With TPSS, we obtain for Lu4Ir2AgAuC2 (space group I4/mmm) a density of electronic states g(E) within roughly 0.2 eV on either side of the Fermi level of 0.278 states/eV per atom.
Calculations on hexagonal Hf2GaO (space group P63/mmc) with LAK yield a density of electronic states g(E) within roughly 0.2 eV on either side of the Fermi level of 0.519 states/eV per atom.
Calculations on rhombohedral V3Mo2 (space group R-3m) with GGA-PBEsol yield a density of electronic states g(E) within roughly 0.2 eV on either side of the Fermi level of 0.859 states/eV per atom.
With PBEsol+SOC, we obtain for trigonal YSi2Ge2 (space group P-3m1) a density of electronic states g(E) within roughly 0.2 eV on either side of the Fermi level of 0.537 states/eV per atom.